Computed values

Compound & Space group & System & Method & Remark & Result \\
\hline
CsInTe$_{2}$ & I$\bar{4}$m2, No. 119 & - & SG4 & - & min. optical phonon freq. at Γ (imag. as negative) 45.80 cm⁻¹ \\
HfZr$_{2}$TiN$_{4}$ & P$\bar{6}$m2, No. 187 & - & DFT-r2SCAN & - & DOS within ~0.2 eV of E$_{F}$ 0.289 states/eV per atom \\
Mo$_{2}$Al & Cmcm, No. 63 & - & DFT-PBEsol & without LO-TO splitting & ω$_{max}$(Γ) 356 cm⁻¹ \\
Y$_{3}$PdZn$_{2}$ & P4/mmm, No. 123 & - & PET-OMat-S (machine-learned potential) & - & min. optical phonon freq. at Γ (imag. as negative) 66.32 cm⁻¹ \\
Ta$_{2}$NbSi & Ama2, No. 40 & ε$_{biax}$ = +1% in the (010) plane & DFT-HSE06 & - & DOS within ~0.2 eV of E$_{F}$ 0.755 states/eV per atom; E$_{strained}$ − E$_{unstrained}$ 2.781 meV per atom; mean biaxial stress (tension positive) 2.908 GPa \\
Sr$_{3}$Bi$_{2}$Se$_{6}$ & R$\bar{3}$m, No. 166 & -1% [1$\bar{1}$00] uniaxial strain & r2SCAN+D3(BJ) & without LO-TO splitting & ω$_{max}$(Γ) 205 cm⁻¹ \\
SnPb7Si4 & P1 & - & DFT-r2SCAN & - & DOS within ~0.4 eV of E$_{F}$ 0.361 states/eV per atom \\
MoPd$_{3}$ & P6$_{3}$/mmc, No. 194 & - & DFT-r2SCAN & - & DOS within ~0.4 eV of E$_{F}$ 0.901 states/eV per atom; largest normal-mode wavenumber at the simulation cell's Brillouin-zone center 232.2 cm⁻¹ \\
MoSi & P2$_{1}$3, No. 198 & using the VSi cell parameters & MACE-MPA-0 (machine-learned potential) & - & min. optical phonon freq. at Γ (imag. as negative) 126.0 cm⁻¹ \\
Nb2C & P-3m1 & -3.6% uniaxial strain along [0001] & optB88-vdW & - & volume 13.9 Å3/atom \\
Zn6SeS5 & P31m & - & DFT-HSE06 & - & calculated electronic band gap 3.26 eV \\
PoAl2S4 & I4/m & - & optB88-vdW & - & hole eff. mass (directional harmonic avg.) 0.807 mₑ; modulus of rigidity (Hill average) 23.79 GPa; polycrystalline Young's modulus (Hill) 56.50 GPa; elastic stiffness c11 60.29 GPa; elastic stiffness c12 0.86 GPa; elastic stiffness c13 15.52 GPa \\
Sr$_{2}$PtH$_{4}$ & I4/mmm, No. 139 & ε$_{biax}$ = +2% in the (001) plane, all other strains zero & optB88-vdW & - & calculated smallest direct gap 1.285 eV \\
Al$_{3}$GaC$_{2}$O$_{2}$ & Fmm2, No. 42 & -1.6% [010] uniaxial strain & DFT-r2SCAN & - & E$_{strained}$ − E$_{unstrained}$ 2.216 meV per atom; uniaxial stress (tension positive) -3.920 GPa \\
RbNS$_{3}$ & R3m, No. 160 & - & DFT-HSE06 & doubtful: it relaxed to a cell whose proportions differ from the given one's by over 8% & E$_{f}$ 0.04 eV atom⁻¹ \\
ZnIn$_{2}$SnN$_{4}$ & I$\bar{4}$, No. 82 & - & DFT-HSE06 & - & calculated smallest direct gap 0.803 eV \\